Computed values

* LaCu2Ge2(001) surface in I4/mmm, terminated by La over Ge and, on the other side, terminated by Ge over 2 Cu: DFT (r2SCAN) avg. surface energy γ_s 1.48 J/m^2, directionally averaged mean tensile surface stress f 0.0 N/m
* FeNiP(11-21) surface in P-62m, terminated by 2 P over 2 Fe and, on the other side, terminated by NiP over Fe: DFT (r2SCAN) avg. surface energy γ_s 1.29 J/m^2, directionally averaged mean tensile surface stress f 2.5 N/m
* LaCo2Ge2 in I4/mmm, (001) surface, ending in Ge over 2 Co and, on the other side, ending in La over Ge: DFT (r2SCAN) avg. surface energy γ_s 1.26 J/m^2, directionally averaged mean tensile surface stress f 0.7 N/m
* La3Mg2Au3Sn(011) surface in Amm2, terminated by La over Au: DFT (r2SCAN) avg. surface energy γ_s 1.03 J/m^2, directionally averaged mean tensile surface stress f 0.6 N/m
* CaAu3Al7(10-11) surface in R-3c, terminated by AuAl over Ca and, on the other side, terminated by Al over Al and AuAl: DFT (r2SCAN) avg. surface energy γ_s 1.22 J/m^2, directionally averaged mean tensile surface stress f 0.5 N/m
* Ta6Co16Si7(110) surface in Fm-3m, terminated by 2 Co over 2 Ta and, on the other side, terminated by Ta2Co8Si3 over 2 Co: DFT (r2SCAN) avg. surface energy γ_s 2.64 J/m^2, directionally averaged mean tensile surface stress f 2.3 N/m
* Ir5Sn7(101) surface in I4mm, terminated by a half layer of Sn over 2 Sn and Ir and, on the other side, terminated by a half layer of Sn over Ir: DFT (r2SCAN) avg. surface energy γ_s 1.25 J/m^2, directionally averaged mean tensile surface stress f 1.0 N/m
* Fe7Co(0001) surface in R-3m, terminated by Fe over Co and, on the other side, terminated by Fe over Fe, Fe and Fe: DFT (r2SCAN) avg. surface energy γ_s 2.73 J/m^2, directionally averaged mean tensile surface stress f 1.6 N/m